DFT results

At the r2SCAN+rVV10 level, 121Sb Mössbauer spectroscopy of triclinic BaAg2SbCl8 (No. 2) shows a δIS (Sb, rel. to InSb) of -6.78 mm/s, an antimony nuclear quadrupole coupling e²Qq of -1.76 mm/s, an EFG Vzz (Sb) of 4.01 ×10²¹ V/m² and an antimony electric field gradient (EFG) asymmetry parameter of 0.48.